barytocalcite barium calcium carbonate, (001) facet, outermost layer O, subsurface C, from the bulk band edges
functional: HSE06
valence band maximum below the vacuum level: 7.71 eV

CaBi6V4O20 [P-1, no. 2], small electron polaron
functional: r²SCAN
EST: 0.64 eV
energy level below the conduction band minimum: 1.53 eV
distortion energy E_dist: 0.89 eV
activation energy for hopping: 0.28 eV

B2 TaW, dilute Ga dopant
functional: r²SCAN
remark: it replaces W; with a chemical potential of -0.18 eV for the replaced atom
dissolution energy from the elemental solute: -0.34 eV

antiperovskite Sc3AlC, (110) facet, outermost layer half a layer of Sc, subsurface ScAlC
functional: r²SCAN
isotropic part of the surface stress tensor (positive for tension): 1.0 N/m

ZnCN2 (zinc cyanamide) [I-42d, no. 122], In at the Zn position
functional: r2SCAN with HSE06 band edges
300 K emission peak width (FWHM) for capture of a VBM hole by the -1 charge state: 0.67 eV

Rb3Ac2BiS6 [C2/m, no. 12], antisite Rb on the Ac sublattice, in the growth that favours it most
functional: r2SCAN+rVV10 with HSE06 band edges
remark: further charges may be stable
ΔHf (EF = E_VBM + Eg/2): -0.18 eV

monoclinic double perovskite Sr2InNbO6, Ti at the Nb position
functional: r2SCAN with HSE06 band edges
remark: further charges may be stable
(-1/0) acceptor level above the valence band: 1.17 eV
(-1/0) acceptor level below the conduction band: 4.11 eV

CdPdF6 [R-3, no. 148], Cd vacancy defect, in the growth that favours it most
functional: r2SCAN with HSE06 band edges
remark: further charges may be stable
formation energy at the VBM for charge state +2: 3.75 eV
formation energy at the VBM for charge state 0: 2.90 eV
formation energy at the VBM for charge state -1: 4.59 eV
formation energy at the VBM for charge state -2: 6.90 eV

SrAgAsO4 [Cmcm], Si on As's site, in equilibrium with the phases into which the crystal would decompose
functional: r2SCAN with HSE06 band edges
remark: further charges may be stable
formation energy at the VBM for charge state 0: 1.57 eV
formation energy at the VBM for charge state -1: 2.74 eV

YRuO4 [P2_1/c, no. 14], (001) facet, outermost layer O, subsurface Y
functional: r²SCAN
isotropic part of the surface stress tensor (positive for tension): 0.9 N/m

Ba3Si2B6O16 [P-1, no. 2], neutral Ba vacancy defect, site 1a at 0 0 0, Ba-rich
functional: r²SCAN
defect formation enthalpy ΔHf: 10.82 eV

Sb2AsP [Cm, no. 8]
functional: r2SCAN+rVV10
geometric thickness of one layer (without vdW radii): 2.72 Å
bulk layer spacing d: 5.81 Å
distance of closest approach between atoms of different layers: 3.79 Å

DyPdGa2 [Cmcm, no. 63], (010) facet, outermost layer Dy, subsurface 2 Ga
functional: r²SCAN
Dy surface-atom displacement along the outward normal, referenced to the slab center: -0.12 Å

AgZn3InS5 [P1], Sn on In's site, site 1a at 1.0 0.6 0.8
functional: r2SCAN with HSE06 band edges
number of unpaired spins in charge state +1: 0.00
number of unpaired spins in charge state 0: 1
number of unpaired spins in charge state -1: 0.00

Ba3In2O5Cl2 [I4/mmm], (001) surface, ending in Cl over Ba
functional: r²SCAN
isotropic part of the surface stress tensor (positive for tension): 0.4 N/m

tetragonal CoSe [P4/nmm]
functional: r2SCAN+rVV10
formation energy per atom: -0.20 eV atom⁻¹
experimental value: CoSe (P63/mmc): formation enthalpy = -14.6 kcal/mol (298 K)